First-principles data

Within MACE-MPA-0 (machine-learned potential), AuAlSe2 [C2/m] is found to have a Hill shear modulus of 17.60 GPa, an E_VRH of 48.34 GPa, a ν_VRH of 0.373, a vL (polycrystal) of 3.595 km s⁻¹, a S-wave velocity of the polycrystalline material of 1.616 km s⁻¹ and an elastic Debye temperature θD of 189.4 K.
Neutral antisite hafnium on the vanadium sublattice (next to 3 Se and 3 Te) in Hf3V2Se9Te [P3m1] (45-atom cell, from the pure elements) was studied in r2SCAN+D3(BJ) (remark: doubtful: it includes the strain energy of another functional's geometry), where its E_f equals -1.9 eV.
Within HSE06+D3, ordered In0.5Ga0.5Te [P-3m1] is found to have a volume of 34 Å³ per atom.
The (100) face of Ti2Cu3Al [Cmmm] (6.2 Å film) was studied in DFT-PBEsol, where its calculated bandgap energy equals 0.0 eV.
Within DFT-HSE06, a (10-10) film of Ti2Ge (about 12 Å thick, with Zr for the outermost Ti) is found to have a calculated bandgap energy of 0.0 eV.
Pd4Pt4Sn [I4/mmm] was studied in SevenNet-l3i5 (machine-learned potential), where its bulk modulus K equals 186 GPa.
Within HSE12s, the (110) surface of Ni4Cu [I4/m] (3.9 Å film) (remark: doubtful: the cells may be in different spin or electronic states, so their differences needn't come from the stated change) is found to have a net magnetization of 0.8 μB/atom.
Within DFT-PBEsol, a substitutional yttrium impurity at the radium site in NaCl-type radium oxide (1 in 16) (remark: doubtful: the moment doesn't fit the electron count, so bands are partly filled on this k-mesh) is found to have a total magnetic moment per cell of 0.774 μB and a largest on-site spin moment of 0.024 μB.
Sb substituting for Mo in scheelite-type BaMoO4 [I41/a] (1 in 8) was studied in AM05, where its total magnetic moment per cell equals 1.002 μB and its largest on-site spin moment equals 0.152 μB.
Within HSE06+D3, a sheet of InGa5Se5S [Cm] (1 layer) is found to have a calculated lowest direct band-gap energy E_dir of 2.948 eV.
A substitutional hydrogen impurity at the oxygen site (site 3 of 4) in calcium monoaluminate (CaAl2O4) [P21/m] (1 in 16) was studied in DFT-HSE06, where its ΔE_sub equals 7.5 eV.
Au3In2Bi [Cmcm] was studied in GAM, where its D(E) averaged from about 0.4 eV below to about 0.4 eV above EF equals 0.377 states/eV per atom.
Sr2Ag2ZrSe2S3 [C2/m] was studied in OFR2 (remark: doubtful: it includes the strain energy of another functional's geometry), where its excess enthalpy over a mechanical mixture of C2/m Sr2Ag2ZrS5 and C2/m Sr2Ag2ZrSe5 equals 8.981 meV per atom.
Within r2SCAN+SOC, Ta8Mo [I4/mmm] is found to have a D(E) averaged from about 0.4 eV below to about 0.4 eV above EF of 1.231 states/eV per atom.
HfTi3Pd2 [P4mm] was studied in SevenNet-l3i5 (machine-learned potential), where its volume equals 17 Å³ per atom.
Within DFT-PBEsol, the (100) face of TiRu4Ge3 [I4/mmm] (4.2 Å film) is found to have a surface energy of 1.9 J/m^2.